Th3O4Se2(001) surface (space group #139) | the study of adsorption in HSE06 (starting from r2SCAN+rVV10's structures) | adsorption energy of CO by HSE06 -0.41 eV
ScSBr(100) surface (space group #216) | the study of adsorption in HSE06 (starting from r2SCAN's structures) | adsorption energy of CO by HSE06 -0.41 eV
La2O2Se (space group P-3m1), (01-11) surface | the study of adsorption in HSE06 (starting from r2SCAN+rVV10's structures) | adsorption energy of CO by HSE06 -0.23 eV
silver copper mercury iodide AgCuHgI4 (space group #82), (001) face | the study of adsorption in HSE06 (starting from r2SCAN's structures) | adsorption energy of CO by HSE06 -0.55 eV
copper indium sulfide CuIn5S8 (space group #216), (110) face | the study of adsorption in HSE06 (starting from r2SCAN+rVV10's structures) | adsorption energy of CO by HSE06 -0.53 eV
silver copper zinc iodide AgCuZnI4 (space group #82), (001) face | the study of adsorption in HSE06 (starting from r2SCAN's structures) | adsorption energy of CO by HSE06 -0.60 eV
Ag3SBr (space group Fmm2), (100) surface | the study of adsorption in HSE06 (starting from r2SCAN's structures) | adsorption energy of CO by HSE06 -0.19 eV
silver copper zinc chloride AgCuZnCl4 (space group #82), (001) face | the study of adsorption in HSE06 (starting from r2SCAN's structures) | adsorption energy of CO by HSE06 -0.61 eV
LaCuOSe(102) surface (space group #129) | the study of adsorption in HSE06 (starting from r2SCAN+rVV10's structures) | adsorption energy of CO by HSE06 -0.45 eV